| Crystal | Space group | System | Functional | Remark | Result |
|---|---|---|---|---|---|
| Cd4Mg2S3Se3 | P3m1 | at 4 GPa | DFT (PBEsol) | - | volume 24 Å3/atom |
| Br2CdGeO2 | Pmm2 | at 6 GPa | DFT-LDA | - | volume 17 Å3/atom |
| HfO8Zr3 | P-42m | -1% biaxial strain in the (110) plane | DFT (PBEsol) | - | average electron effective mass 0.77 m0 |
| Sb2Se2Te | - | freestanding sheet | MS2 | doubtful | ionization potential 5.5 eV |
| half-Heusler TiCoAs | F-43m | at 10 GPa | r2SCAN+rVV10 | - | volume 14 Å3/atom |
| HfMo2N3 | P-3m1 | - | DFT (PBEsol) | - | volume 10 Å3/atom |
| F6InTl2V | Fm-3m | - | PET-OMat-S (machine-learned potential) | - | volume 19 Å3/atom |
| hafnium(IV) sulfide | - | freestanding sheet | hybrid DFT (HSE06) | - | calculated band-gap energy 1.7 eV |